Compound, Symmetry, Theory, Result
Hf3B, P-3m1, DFT (r2SCAN), density 12.72 g/cm^3; energy relative to competing phases 35 meV per atom; E_coh 6.69 eV/atom; N(E_F) 0.59 per eV per atom
Tl4O(CO3), P-1, DFT (r2SCAN), density 8.00 g/cm^3; energy relative to competing phases 14 meV per atom; E_coh 4.06 eV/atom
Mg3VN2Se2, Pc, r2SCAN+rVV10, density 3.97 g/cm^3; energy relative to competing phases 73 meV per atom; E_coh 4.46 eV/atom
Tb2Mo3Si4, P21/c, DFT (r2SCAN), density 7.87 g/cm^3; energy relative to competing phases -61 meV per atom; N(E_F) 0.33 per eV per atom